Simulation summary

PBEsol run on AlTa2C3 (Cmcm, orthorhombic) finished: density ρ = 11.13 g/cc, mean NN distance = 2.162 Å, length of lattice vector a = 4.388 Å, lattice parameter b = 13.19 Å, unit-cell edge length c = 4.380 Å, Al-site bond length averaged over the 6 nearest neighbours = 2.183 Å
PBEsol run on RhO2 (Fm-3m) finished: density ρ = 7.833 g/cc, mean NN distance = 2.102 Å, length of lattice vector a = 4.854 Å, closest interatomic contact involving rhodium = 2.102 Å; vs measured: RhO2 (P42/mnm): density = 7.2 g/cm³
PBEsol run on rock-salt RbCl (Fm-3m), -1.5% biaxial strain in the (001) plane finished: density ρ = 2.942 g/cc, mean NN distance = 3.223 Å, d_min(Rb–first shell) = 3.223 Å, longest Rb bond length in the first coordination shell = 3.286 Å, ε_zz (z normal to the (001) plane) = 0.416 %; vs measured: unstrained RbCl (NaCl type, Fm-3m): density = 2.76 g/cm³
PBEsol run on BaMoS3 (P63/mmc, hexagonal) finished: density ρ = 4.977 g/cc, mean NN distance = 2.603 Å, length of lattice vector a = 6.641 Å, unit-cell edge length c = 5.756 Å, Mo-site bond length averaged over the 6 nearest neighbours = 2.424 Å